formula	theory	remark	log10 of an upper bound on the rate constant in cm³ molecule⁻¹ s⁻¹ (100 °C, high-pressure limit)	log10 of an upper bound on the rate constant in cm³ molecule⁻¹ s⁻¹ (200 °C, high-pressure limit)	log10 of an upper bound on the rate constant in cm³ molecule⁻¹ s⁻¹ (300 °C, high-pressure limit)	log10 of an upper bound on the rate constant in cm³ molecule⁻¹ s⁻¹ (400 °C, high-pressure limit)
homogeneous gas-phase step Al(N(CH$_3$)$_2$)3 + Br ⟶ HBr + Al(CH$_3$NCH$_2$)(N(CH$_3$)$_2$)2	collision-limit rate theory on r2SCAN-D4//ωB97X-D3(BJ)	no saddle was found, and the real rate may be far lower; the pair may be trapped as a complex	-9.5	-9.5	-9.4	-9.4
gas-phase conversion of Ga(CH$_3$O)$_2$F to Ga(CH$_3$O)$_3$ via protonolysis by CH$_3$OH with release of HF	collision-limit rate theory on PW6B95-D3(BJ)//ωB97X-D3(BJ)	the same calculation in ωB97M-V missed its lab check on rates; no saddle was found, and the real rate may be far lower	-14.5	-13.6	-13.0	-12.6